r²SCAN+rVV10 gives Al6C3N2 [R-3m] a bulk modulus K of 189 GPa.
r²SCAN+rVV10 predicts that MgZnSnO₄ [Imma] has a bulk modulus K of 159 GPa.